First-principles data

gas-phase reaction WCp2H2 + H2O → WCp2H(OH) + H2 / PBE0-D3(BJ) / magnitude of the transition state's imaginary frequency 705 cm-1 / O-H distance in the transition state (breaking bond) 1.479 Å / W-H distance in the transition state (breaking bond) 1.879 Å / H-H distance in the transition state (forming bond) 0.898 Å / W-O distance in the transition state (forming bond) 2.108 Å